Computed values

An O atom (bonded to 1 In, 1 Ga and 2 Zn; 2.55 Å from the defect) at an O vacancy (charge +2; the missing O was bonded to 2 In and 2 Zn; nearest metals Zn at 2.0 Å, In at 2.2 Å, In at 2.5 Å, Zn at 2.6 Å and Ga at 3.1 Å) in amorphous InGaZnO4 was studied in r2SCAN (remark: not checked against measurements; a learned potential made the glass; includes a lasting rearrangement of the glass; without the cell's charged background, about 0.2 eV higher per unit of positive charge; with the core hole its sign may differ), where its initial-state O 1s core-level binding energy shift relative to the O average in the defect-free film equals 0.98 eV and its O 1s binding energy shift without final-state effects, relative to the same atom in the absence of the defect equals 0.31 eV.